We ran PET-OMAD-S (machine-learned potential) on NbTiVW in F4̄3m, cubic and found that its longitudinal sound velocity vl (polycrystalline) is 4.556 km s⁻¹, its polycrystalline transverse sound velocity is 1.700 km s⁻¹ and its Debye temperature ΘD from the average sound velocity is 230.5 K.
When LiCrO2 in Cmcm is calculated with r²SCAN, the magnetization M is 0.00 Bohr magnetons per atom.
When Be₂CdSe₄Zn in I4̄, tetragonal is calculated with PET-OMAD-S (machine-learned potential), the polycrystalline transverse sound velocity is 2.514 km s⁻¹ and the Debye temperature ΘD from the average sound velocity is 304.6 K.
We ran HISS on YRu2SiP in I4mm and found that its K0 is 188 GPa.
We ran DFT-LDA on CaIr₂Ti₂ in I4/mmm, tetragonal (under 7.5 GPa pressure) and found that its N(E) within ~0.2 eV of EF is 0.804 states/eV per atom.
When CsSiS3 in P-1 (-1.5% uniaxial strain along [100]) is calculated with GLLB-SC, the calculated smallest direct gap is 4.238 eV.
We ran GGA-PBEsol on Ti5Pb in Cmmm and found that its formation enthalpy is -0.08 eV atom⁻¹.
When Al₂As₃BiGa₂ in R3m, rhombohedral is calculated with DFT-LDA, the atomic volume is 24.2 A^3/atom.
We ran r2SCAN+D3(BJ)+SOC on Hg₃STe₂ in Imm2, orthorhombic and found that its formation enthalpy is -0.22 eV atom⁻¹.
When BaOSZn in P6₃mc, hexagonal is calculated with PBEsol+D3(BJ) (remark: without LO-TO splitting), the highest-frequency Γ mode without LO–TO splitting is 616 cm⁻¹.
When TiZrSnS6 in Cm (+0.8% biaxial strain in the (001) plane) is calculated with MACE-MPA-0+D3(BJ) (machine-learned potential), the strain-induced change in total energy is 0.880 meV/atom and the average in-plane stress (σxx + σyy)/2 (tensile > 0) is 0.817 GPa.
We ran GGA-PBEsol on MgTe₄Zn₃ in P4̄3m, cubic and found that its atomic volume is 29.2 A^3/atom.
We ran N12 on Sb3GaN4 in P3m1 and found that its K0 is 104 GPa.
When HgSe (F-43m) is measured, the band gap is 0.0 eV (zero-gap material). We ran CAM-B3LYP on wurtzite HgSe in P6₃mc, hexagonal and found that its calculated energy gap is 2.05 eV.
We ran SCAN on IrRhSn4 in P4/mmm (remark: doubtful: it includes the strain energy of another functional's geometry) and found that its formation enthalpy is -0.38 eV atom⁻¹.
When BaSr2In in I4/mmm is calculated with PET-OMat-S (machine-learned potential), the elastic tensor component C44 is 10.39 GPa, the Voigt-Reuss-Hill Poisson ratio ν_VRH is 0.253, the longitudinal sound velocity vl (polycrystalline) is 2.481 km s⁻¹, the polycrystalline transverse sound velocity is 1.426 km s⁻¹ and the Debye temperature ΘD from the average sound velocity is 130.5 K.
We ran DD-PBE0+SOC on Br₄I₂InTlZn in C2, monoclinic and found that its calculated energy gap is 3.39 eV.
When As₂Ca₂Sr in P3̄m1, trigonal (+2.4% biaxial strain in (0001), no Poisson relaxation) is calculated with GGA-PBEsol (remark: without LO-TO splitting), the highest-frequency Γ mode without LO–TO splitting is 198 cm⁻¹.
When LiRhSbY in F4̄3m, cubic is calculated with GGA-PBEsol, the formation enthalpy is -0.87 eV atom⁻¹.
We ran HSEsol on TiMnRhPb in F-43m and found that its K0 is 203 GPa.
When EuAgSF in P4/nmm is calculated with PBEsol+SOC, the N(E) within ~0.2 eV of EF is 1.415 states/eV per atom, the largest atomic spin magnetic moment is 6.523 μ_B and the maximum absolute site-resolved orbital moment m_orb is 0.324 μ_B.
When Ag₂F₆GaIn in C2/m, monoclinic is calculated with r²SCAN, the atomic volume is 13.8 A^3/atom.
When CrInO₂ in R3̄m, rhombohedral (+1% (112̄0) biaxial strain) is calculated with MACE-MPA-0 (machine-learned potential), the strain-induced change in total energy is 2.544 meV/atom and the average in-plane stress (σxx + σyy)/2 (tensile > 0) is 2.931 GPa.
We ran r²SCAN on LaN₃Zr₂ in I4/mmm, tetragonal and found that its atomic volume is 14.2 A^3/atom.